DFT results

Formula, Space group, System, Method, Remark, Result
Cd2 O4 Pb1, Pbam, Cu at an interstitial site, DFT (r2SCAN), may include the filling of a band, binding energy (BE) of one additional Cu atom -0.87 eV
O3 Pd1 Sr2, Immm, -, "the study of doping limits (r2SCAN+rVV10, against HSE06's band edges)", -, p-type doping limit relative to the valence band maximum -0.63 eV
As1 Cu1 Se1, Pbcn, "neutral Se vacancy, Se-rich", DFT (r2SCAN), -, defect formation energy 1.9 eV
Bi6 Br8 Cu2 O8 Th1, I4/mmm, -, HSE06+D3, -, calculated minimum direct band gap 1.69 eV; calculated E_gap with SO coupling 1.24 eV; density 8.13 g/cm3; energy relative to competing phases 16 meV/atom